DFT results

formula, space group, case, functional, remark, result, experiment
Li2TaNbO6, R3, -3% uniaxial strain along [0001], PBEsol, -, energy difference ΔE with respect to the unstrained lattice 6.525 meV atom⁻¹; tension-positive uniaxial stress -6.361 GPa, -
Ni7Ge2Si2, P3m1, -, r²SCAN, -, calculated Eg 0.00 eV, -
CdNiO₄, #74, -, PBEsol, -, E_f -0.60 eV atom⁻¹, -
Sn₂Ge₂TeO, #99, -, PBEsol, doubtful: it includes the strain energy of another functional's geometry, E_f -0.07 eV atom⁻¹, -
FeNiB, Ima2, -, PBEsol, -, total magnetic moment per atom 0.69 μB per atom, -
ZnGaInO₄, #160, +1.6% (0001) biaxial strain, r2SCAN+rVV10, -, electron effective mass 0.22 m₀, unstrained ZnGaInO4 (amorphous): electron mass = 0.34 m_e
NbMnCoAl, F-43m, -1% biaxial strain in the (001) plane, MACE-MPA-0 (machine-learned potential), -, cell volume per atom 13.2 Å³ per atom, -
Ga₂CS, #156, +2% (0001) biaxial strain, PET-OMAD-S (machine-learned potential), -, lowest zone-centre optic mode frequency (negative when imaginary) 103.9 1/cm, -
PbTiO2Te, P4mm, -, mBJ, -, electron effective mass 0.70 m₀, -
Ga3AlAs2Sb2, R3m, -, MACE-MPA-0 (machine-learned potential), -, elastic stiffness constant C44 23.56 GPa, -
SnSiO4, F-43m, -, SevenNet-0+D3(BJ) (machine-learned potential), -, E_f -2.02 eV atom⁻¹, -
SrAsFeReO6, R3, -, MS2, -, total magnetic moment per atom 0.20 μB per atom, -
ordered In₀.₅Ga₀.₂₅Al₀.₂₅Sb, #160, -, LDA, -, elastic stiffness constant C44 23.77 GPa; ν_VRH 0.280; empirical-model Hv 3.921 GPa; polycrystalline longitudinal sound velocity 3.940 km s⁻¹; polycrystalline shear wave velocity 2.179 km s⁻¹; elastic Debye temperature θD 230.4 K, -
MnSiO₄, #65, +1% (001) biaxial strain, SevenNet-0 (machine-learned potential), -, energy difference ΔE with respect to the unstrained lattice 2.139 meV atom⁻¹; direction-averaged in-plane stress σip (positive for tension) 3.801 GPa, -
ordered Hf₀.₇₅Zr₀.₂₅O₂, #115, -2.4% (001) biaxial strain, PET-OMAD-S (machine-learned potential), -, energy difference ΔE with respect to the unstrained lattice 23.33 meV atom⁻¹; direction-averaged in-plane stress σip (positive for tension) -14.87 GPa, -
AlSc₂Y₃N₆, #8, "biaxially strained by +1.6% in the (100) plane, cell otherwise fixed", r²SCAN, -, energy difference ΔE with respect to the unstrained lattice 8.573 meV atom⁻¹; direction-averaged in-plane stress σip (positive for tension) 6.767 GPa, -